With PBE, we obtain for a nanosheet of ordered GeTe0.5S0.5 an EA of 3.35 eV. With PBE+D3(BJ), we obtain for the (11-20) surface of ordered HgS0.5Se0.5 [P3m1, trigonal] (6.4 Å film) an EA of 4.34 eV. Calculations on the (0 1 0) surface of SnGeSb2Te5 [Cm, monoclinic] (6.1 Å film) with r2SCAN+rVV10 yield an EA of 3.74 eV. Calculations on the (11-20) surface of B2CS [R3m] (7.2 Å film) with PBEsol yield an EA of 4.28 eV. Calculations on the (0 1 0) surface of SiGe2N4 [P21/m, monoclinic] (4.5 Å film) with optB88-vdW yield an EA of 5.60 eV. With PBEsol, we obtain for a film with its surfaces parallel to the (110) planes of MgO (about 7 Å thick, with Zn for the outermost Mg) an EA of 4.78 eV. Calculations on a sheet of Bi3SbSe6 with PBE (remark: doubtful) yield an EA of 4.99 eV. With PBEsol, we obtain for the (0 1 0) surface of ordered Si0.5Ge0.5 [Ama2, orthorhombic] (16.6 Å film, hydrogen-capped) an EA of 3.88 eV.